With rVV10, we obtain for an In$_{Mo}$ center in VMo$_{2}$ZrS$_{8}$ (Imm2) (1 in 4) a substitution energy of 4.28 eV.
Calculations on a Pd$_{Pt}$ center in AgPt$_{4}$La (F$\bar{4}$3m) (1 in 16) with HSE06 yield a substitution energy of 0.26 eV.
Calculations on a Zn$_{Li}$ center in Li$_{2}$KAs (Pmmn) (1 in 32) with PET-OMat-S (machine-learned potential) yield a substitution energy of 0.66 eV.
With PET-OMAD-S (machine-learned potential), we obtain for a Pb$_{Al}$ center (next to 12 Ag) in Al$_{3}$Ag$_{7}$ (P$\bar{1}$) (1 in 9) a substitution energy of 0.94 eV.
With PBEsol, we obtain for Bi substituting for Sn (site 2 of 3) in SnGeTe2 (C2) (1 in 9) (remark: doubtful) a substitution energy of 0.56 eV.
Calculations on an Au$_{Pt}$ center (next to 2 Ga, 8 Pt and 2 Ti) in GaPt$_{6}$Ti (P4/mmm) (1 in 24) with PBEsol yield a substitution energy of 0.65 eV.
Calculations on a Cu$_{Hg}$ center in ordered Mg$_{0.25}$Hg$_{0.25}$Zn$_{0.5}$S (I$\bar{4}$2m) (1 in 4) with PET-OMat-S (machine-learned potential) yield a substitution energy of 0.21 eV.
With LDA, we obtain for an O$_{N}$ center (site 3 of 4) in In$_{6}$N$_{4}$PAs (P3m1) (1 in 12) (remark: doubtful: it includes the strain energy of another functional's geometry) a substitution energy of -2.23 eV.
Calculations on an In$_{Tl}$ center in TlSbP$_{2}$S$_{6}$ (P2$_{1}$) (1 in 4) with HSE06 yield a substitution energy of 0.46 eV.
Calculations on a Zn$_{Al}$ center in AlCr$_{3}$Hf$_{2}$ (R$\bar{3}$m) (1 in 4) with HSE06 yield a substitution energy of 0.90 eV.
With MS-PBEl, we obtain for an Au$_{Ag}$ center in Ag$_{2}$MgBa$_{3}$ (P4/mmm) (1 in 8) (remark: doubtful: it includes the strain energy of another functional's geometry) a substitution energy of -0.90 eV.
Calculations on a Ru$_{In}$ center (site 2 of 6) in ordered In$_{0.75}$Al$_{0.25}$P$_{0.875}$Sb$_{0.125}$ (R3m) (1 in 18) with r2SCAN+rVV10 (remark: doubtful: it includes the strain energy of another functional's geometry) yield a substitution energy of 1.72 eV.
Calculations on a Cl$_{O}$ center (2-fold site) in CuSiO$_{3}$ (Pmma) (1 in 18) with optPBE-vdW (remark: not the ground state; doubtful: it includes the strain energy of another functional's geometry) yield a substitution energy of 3.39 eV.
With r2SCAN, we obtain for a W$_{Sn}$ center in Sn$_{6}$SiO$_{8}$ (I$\bar{4}$m2) (1 in 12) a substitution energy of 3.75 eV.
Calculations on a Cd$_{Al}$ center (site 1 of 5) in ordered W$_{0.5}$Mo$_{0.5}$Al$_{5}$ (P312) (1 in 30) with PET-OMat-S (machine-learned potential) yield a substitution energy of 1.39 eV.
Calculations on a S$_{O}$ center (site 2 of 4) in Bi$_{3}$IrO$_{7}$ (Cmcm) (1 in 28) with BEEF-vdW yield a substitution energy of 1.92 eV.
Calculations on Co substituting for Ir (next to 2 Fe, 8 Ir and 2 Pt) in FeIr6Pt (P4/mmm) (1 in 24) with MACE-MPA-0 (machine-learned potential) yield a substitution energy of 0.04 eV.
Calculations on a Ga$_{Ge}$ center in Al$_{2}$BaGe$_{2}$ (I4/mmm) (1 in 10) with SevenNet-0 (machine-learned potential) (remark: doubtful: it relaxed to a cell whose proportions differ from the given one's by over 8%) yield a substitution energy of 0.30 eV.
Calculations on a Cu$_{Ni}$ center in Cu3Au-type Ni$_{3}$Pt (1 in 24) with r2SCAN+rVV10 (remark: doubtful: it includes the strain energy of another functional's geometry) yield a substitution energy of 0.08 eV.
Calculations on a Ru$_{Si}$ center in chalcopyrite ZnSiAs$_{2}$ (I$\bar{4}$2d) (1 in 8) with PBEsol yield a substitution energy of 1.51 eV.
With r2SCAN, we obtain for a N$_{O}$ center (2-fold site) in YC$_{3}$O$_{6}$H$_{3}$ (R3m) (1 in 12) a substitution energy of 4.17 eV.
With vdW-DF3-opt2, we obtain for a Pb$_{In}$ center in In$_{2}$Cu$_{17}$ (R$\bar{3}$m) (1 in 4) (remark: doubtful: it includes the strain energy of another functional's geometry) a substitution energy of 0.42 eV.
With LDA, we obtain for a Zn$_{Ag}$ center in Ag$_{3}$AsO$_{4}$ (P$\bar{4}$3n) (1 in 12) (remark: doubtful: it includes the strain energy of another functional's geometry) a substitution energy of -2.04 eV.
Calculations on a Fe$_{Pd}$ center in Pd$_{3}$Se$_{8}$ (R$\bar{3}$) (1 in 9) with PBEsol (remark: doubtful: the cells may differ in a second way, such as a distortion that only some of them made, so their differences needn't come from the stated change) yield a substitution energy of -0.33 eV.